Computed values

Formula; Space group; Functional; Result
Li2CaSiS4; I-42m; DFT-r2SCAN; "electron DOS mass mde 0.48 m_0; effective density of states at the conduction band edge at 300 K 8.5e+18 per cm³; energy offset of the second conduction band from the first 1.34 eV; hole effective mass mp* 0.80 m_0; density-of-states mass md* for holes 0.79 m_0; Nv at 300 K 1.7e+19 per cm³"
K2CdCl3F; Immm; r²SCAN+rVV10; "electron DOS mass mde 0.48 m_0; effective density of states at the conduction band edge at 300 K 8.4e+18 per cm³; energy offset of the second conduction band from the first 2.06 eV; hole effective mass mp* 1.4 m_0; density-of-states mass md* for holes 3.6 m_0; Nv at 300 K 1.7e+20 per cm³"
Rb4HCl3; Cmmm; r²SCAN+rVV10; "electron DOS mass mde 2.3 m_0; effective density of states at the conduction band edge at 300 K 8.5e+19 per cm³; energy offset of the second conduction band from the first 0.37 eV; hole effective mass mp* 9.0 m_0; density-of-states mass md* for holes 12 m_0; Nv at 300 K 1e+21 per cm³"
Cs2AgAmBr6; Fm-3m; r²SCAN+rVV10; "electron DOS mass mde 4.5 m_0; effective density of states at the conduction band edge at 300 K 2.4e+20 per cm³; energy separation to the next conduction band of the same spin 0.02 eV; hole effective mass mp* 1.9 m_0; density-of-states mass md* for holes 2.9 m_0; Nv at 300 K 1.2e+20 per cm³"
CsAcNb2O7; P4/mmm; DFT-r2SCAN; "electron DOS mass mde 1.5 m_0; effective density of states at the conduction band edge at 300 K 4.8e+19 per cm³; energy offset of the second conduction band from the first 0.02 eV; hole effective mass mp* 2.6 m_0; density-of-states mass md* for holes 5.2 m_0; Nv at 300 K 3e+20 per cm³"
Mg30NiCrO32; P4/mmm; r²SCAN+U; "electron DOS mass mde 13 m_0; effective density of states at the conduction band edge at 300 K 1.2e+21 per cm³; energy separation to the next conduction band of the same spin 0.01 eV; spin splitting between the conduction band edges 0.70 eV; hole effective mass mp* 34 m_0; density-of-states mass md* for holes 7.8 m_0"
wadeite-type Rb2SnSi3O9; -; DFT-r2SCAN; "electron DOS mass mde 0.47 m_0; effective density of states at the conduction band edge at 300 K 8e+18 per cm³; energy offset of the second conduction band from the first 1.58 eV; hole effective mass mp* 3.2 m_0; density-of-states mass md* for holes 6.2 m_0; Nv at 300 K 3.9e+20 per cm³"
antiperovskite Mg3PN; -; DFT-r2SCAN; "electron DOS mass mde 0.71 m_0; effective density of states at the conduction band edge at 300 K 1.5e+19 per cm³; energy offset of the second conduction band from the first 0.00 eV; hole effective mass mp* 0.69 m_0; density-of-states mass md* for holes 1.4 m_0; Nv at 300 K 4.1e+19 per cm³"
RbCeCuSe3; Cmcm; r²SCAN+rVV10; "electron DOS mass mde 22 m_0; effective density of states at the conduction band edge at 300 K 2.5e+21 per cm³; energy offset of the second conduction band from the first 0.00 eV; hole effective mass mp* 1.8 m_0; density-of-states mass md* for holes 4.2 m_0; Nv at 300 K 2.2e+20 per cm³"
AuV2O6; C2/c; r²SCAN+U; "electron DOS mass mde 4.4 m_0; effective density of states at the conduction band edge at 300 K 2.3e+20 per cm³; energy separation to the next conduction band of the same spin 0.00 eV; hole effective mass mp* 1.3 m_0; density-of-states mass md* for holes 2.1 m_0; Nv at 300 K 7.5e+19 per cm³"
Y2MgNiO6; R-3; r²SCAN+U; "electron DOS mass mde 5.9 m_0; effective density of states at the conduction band edge at 300 K 3.6e+20 per cm³; energy offset of the second conduction band from the first 0.30 eV; hole effective mass mp* 1.5 m_0; density-of-states mass md* for holes 1.7 m_0; Nv at 300 K 5.3e+19 per cm³"
C12H9Br2NO2S; P-1; r²SCAN+rVV10; "electron DOS mass mde 8.3 m_0; effective density of states at the conduction band edge at 300 K 6e+20 per cm³; energy offset of the second conduction band from the first 0.16 eV; hole effective mass mp* 11 m_0; density-of-states mass md* for holes 8.1 m_0; Nv at 300 K 5.8e+20 per cm³"
BiPS4; Ibca; r²SCAN+rVV10; "electron DOS mass mde 0.54 m_0; effective density of states at the conduction band edge at 300 K 1e+19 per cm³; energy offset of the second conduction band from the first 0.03 eV; hole effective mass mp* 2.3 m_0; density-of-states mass md* for holes 3.9 m_0; Nv at 300 K 1.9e+20 per cm³"
Cs4NpO5; I4/m; r²SCAN+rVV10; "electron DOS mass mde 0.90 m_0; effective density of states at the conduction band edge at 300 K 2.1e+19 per cm³; energy separation to the next conduction band of the same spin 0.15 eV; density-of-states mass md* for holes 28 m_0; Nv at 300 K 3.6e+21 per cm³; energy separation to the next valence band of the same spin 0.68 eV"
Rb2PbPu3O12; R-3m; DFT-r2SCAN; "electron DOS mass mde 12 m_0; effective density of states at the conduction band edge at 300 K 1e+21 per cm³; energy separation to the next conduction band of the same spin 0.00 eV; hole effective mass mp* 14 m_0; density-of-states mass md* for holes 9.8 m_0; Nv at 300 K 7.7e+20 per cm³"
CuNb2O6; C2/m; DFT-r2SCAN; "electron DOS mass mde 4.6 m_0; effective density of states at the conduction band edge at 300 K 2.5e+20 per cm³; energy separation to the next conduction band of the same spin 2.28 eV; hole effective mass mp* 8.3 m_0; density-of-states mass md* for holes 6.6 m_0; Nv at 300 K 4.3e+20 per cm³"
Se2S; C2; r²SCAN+rVV10; "electron DOS mass mde 0.65 m_0; effective density of states at the conduction band edge at 300 K 1.3e+19 per cm³; energy offset of the second conduction band from the first 0.07 eV; hole effective mass mp* 0.54 m_0; density-of-states mass md* for holes 2.4 m_0; Nv at 300 K 9.3e+19 per cm³"
perovskite-type RbNbO3; Amm2; DFT-r2SCAN; "electron DOS mass mde 0.73 m_0; effective density of states at the conduction band edge at 300 K 1.6e+19 per cm³; energy offset of the second conduction band from the first 0.35 eV; hole effective mass mp* 2.1 m_0; density-of-states mass md* for holes 4.1 m_0; Nv at 300 K 2.1e+20 per cm³"
CmSbO4; P21/c; DFT-r2SCAN; "electron DOS mass mde 0.44 m_0; effective density of states at the conduction band edge at 300 K 7.3e+18 per cm³; energy separation to the next conduction band of the same spin 1.77 eV; hole effective mass mp* 19 m_0; density-of-states mass md* for holes 17 m_0; Nv at 300 K 1.8e+21 per cm³"
Y3CrS6; Pnnm; DFT-r2SCAN; "electron DOS mass mde 0.31 m_0; effective density of states at the conduction band edge at 300 K 4.4e+18 per cm³; energy separation to the next conduction band of the same spin 0.22 eV; spin splitting between the conduction band edges 0.34 eV; hole effective mass mp* 0.78 m_0; density-of-states mass md* for holes 0.67 m_0"
NaTlAl2Cl8; R-3; r²SCAN+rVV10; "electron DOS mass mde 7.8 m_0; effective density of states at the conduction band edge at 300 K 5.5e+20 per cm³; energy offset of the second conduction band from the first 0.25 eV; hole effective mass mp* 10 m_0; density-of-states mass md* for holes 18 m_0; Nv at 300 K 1.9e+21 per cm³"
Cs3CoBr5; I4/mcm; r²SCAN+U+rVV10; "electron DOS mass mde 8.8 m_0; effective density of states at the conduction band edge at 300 K 6.6e+20 per cm³; energy separation to the next conduction band of the same spin 0.00 eV; spin splitting between the conduction band edges 1.48 eV; hole effective mass mp* 4.2 m_0; density-of-states mass md* for holes 7.0 m_0"
C13H9N3O; Cc; r²SCAN+rVV10; "electron DOS mass mde 4.4 m_0; effective density of states at the conduction band edge at 300 K 2.4e+20 per cm³; energy offset of the second conduction band from the first 0.00 eV; hole effective mass mp* 2.3 m_0; density-of-states mass md* for holes 6.5 m_0; Nv at 300 K 4.2e+20 per cm³"
Rb2TiI4Cl2; C2/m; r²SCAN+rVV10; "electron DOS mass mde 5.5 m_0; effective density of states at the conduction band edge at 300 K 3.2e+20 per cm³; energy offset of the second conduction band from the first 0.15 eV; hole effective mass mp* 1.4 m_0; density-of-states mass md* for holes 3.2 m_0; Nv at 300 K 1.4e+20 per cm³"